1. orthorhombic MnAl6, Ga_Mn, substitution level 1/4: BEEF-vdW (remark: doubtful: it includes the strain energy of another functional's geometry) substitution energy 2.62 eV
2. rhombohedral Al3 Fe8 [R-3m], (10-11) slab, 3.4 Å slab: DFT-r2SCAN DOS within ~0.2 eV of E_F 0.661 states/eV per atom, spin polarization around the Fermi energy -33.82 %, largest atomic spin magnetic moment 2.944 Bohr magnetons
3. tetragonal Ga5 Mg2 [I4/mmm]: r2SCAN+SOC DOS within ~0.4 eV of E_F 0.228 states/eV per atom
4. Co2Cu2Ni3 [P-1]: DFT-PBEsol DOS within ~0.4 eV of E_F 1.113 states/eV per atom, spin polarization around the Fermi energy -63.91 %, largest atomic spin magnetic moment 1.671 Bohr magnetons
5. monoclinic ordered Mg0.5Zn0.25Hg0.25S0.25Se0.75 [Pm]: DFT-r2SCAN electron effective mass m* 0.14 mₑ
6. Mo4NiCuAl10 [Pmmm], neutral Mo-on-Al antisite (next to 8 Al and 4 Mo), 32-atom cell: DFT-r2SCAN mean outward relaxation of the nearest neighbours around the defect 0.011 angstrom, maximum atomic displacement in the host lattice 0.046 angstrom
7. cubic Li1 Ni2 Si1 [Fm-3m]: PBEsol+DMFT largest paramagnetic-state d-shell local moment at long times 0.079 Bohr magnetons, largest instantaneous d-shell magnetic moment 0.955 Bohr magnetons
8. tetragonal La2 O2 Pd1 [I4/mmm]: DFT-r2SCAN average volume per atom 20.7 Å³/atom
9. orthorhombic Pd2 Sb1 Sr1 [Pnma], (010) slab, 10.6 Å slab: DFT (LDA) DOS within ~0.2 eV of E_F 0.375 states/eV per atom
10. orthorhombic La1 Ni3 Zn2 [Cmcm], (110) slab, 6.1 Å slab: WC work function φ 2.87 eV
11. BaMg2Ge2 [I4/mmm], (100) surface, 9.2 Å film: DFT-r2SCAN mean NN distance 2.803 angstrom, extent of the slab's atomic coordinates along the surface normal 7.049 angstrom, minimum interatomic distance 2.505 angstrom
12. trigonal Pt1 Se4 Sn1 [P-3m1], W_Sn, substitution level 1/4: DFT (LDA) DOS within ~0.4 eV of E_F 0.330 states/eV per atom
13. tetragonal Mn1 W4 [I4/m]: DFT-HSE06 DOS within ~0.2 eV of E_F 0.507 states/eV per atom, spin polarization around the Fermi energy 6.85 %, largest atomic spin magnetic moment 3.623 Bohr magnetons
14. monoclinic Mo4 V1 [C2/m], (010) slab, 4.4 Å slab: DFT-PBEsol work function φ 4.54 eV
15. SrPtAl3 [Fmm2]: DFT-HSE06 Θ_D (elastic) 314.1 K
16. YPdAs, (100) film, about 14 Å thick (on the ordered crystal's own axes): DFT-HSE06 work function φ 2.37 eV
17. rhombohedral Au1 Ba1 Mg1 Zn1 [R3m], (11-20) slab, 4.7 Å slab: HSE12s+SOC DOS within ~0.2 eV of E_F 0.571 states/eV per atom
18. A15 Nb3Au, In_Au, substitution level 1/8: DFT-r2SCAN substitution energy 0.25 eV
19. Ca3IrSn3 [P-1], neutral N interstitial, 28-atom cell: r2SCAN+D3(BJ) DOS within ~0.4 eV of E_F 0.413 states/eV per atom
20. Sr2Pb [Pnma], (001) surface, 15.1 Å film: DFT-HSE06 (remark: doubtful: the gap is so narrow that the bands may be crossed or inverted) calculated band-gap energy 0.12 eV
21. CsCaBr3 [Cmcm], (100) surface, 6.4 Å film: HSE12s calculated direct gap E_g,dir 4.194 eV
22. rhombohedral ordered CrTa0.5Nb0.5C2 [R-3m], W_Nb, substitution level 1/4: DFT-PBEsol (remark: doubtful: the cells may differ in a second way, such as a distortion that only some of them made, so their differences needn't come from the stated change) M_tot per cell 12.28 Bohr magnetons
23. Ge4Ga4Bi4SeS3 [P3m1]: rev-vdW-DF2 average volume per atom 27.2 Å³/atom
24. hexagonal ordered Mn5Ge1.5Si1.5 [P-62m], neutral N_i, 32 atoms per supercell: HISS DOS within ~0.4 eV of E_F 0.329 states/eV per atom, spin polarization around the Fermi energy -30.74 %, M_tot per cell 65.55 Bohr magnetons, largest atomic spin magnetic moment 3.839 Bohr magnetons